r2SCAN+rVV10 with HSE06 band edges gives a chromium-for-cadmium substitution (CrCd) in greenockite (CdS) (remark: this method missed its lab check on levels) an E_ZPL (hole capture, initial charge 0) of 1.16 eV, an E_rel (h⁺ capture at q = 0) of 0.32 eV, an average phonon energy for hole capture in charge state 0 of 29 meV, a Huang–Rhys factor (lower bound) for hole capture in the 0 charge state of 11.0, a crossing-point barrier for nonradiative multiphonon hole capture by the center in charge state 0 of 0.54 eV and an emission bandwidth at 300 K for hole capture by a center of charge 0 of 0.32 eV.